Computed values

hybrid DFT (HSE06) predicts that a ruthenium atom occupying an aluminum lattice site in wurtzite aluminum nitride [P6_3mc, #186] (-1 charge state, spin-1, near-C_3v symmetry) (remark: the ground state is unsure) has a total net spin on aluminum atoms of 0.15 electrons, a total net spin on nitrogen atoms of 0.38 electrons and a total net spin on ruthenium atoms of 1.47 electrons.
hybrid DFT (HSE06) gives a pair made of a carbon atom occupying an aluminum lattice site and a gallium atom occupying an aluminum lattice site in corundum (alumina) (defect charge +2, electron spin 1/2, point symmetry ~C1) a total net spin on aluminum atoms of -0.02 electrons, a total net spin on carbon atoms of 0.00 electrons, a total net spin on gallium atoms of 0.00 electrons and a total net spin on oxygen atoms of 1.02 electrons.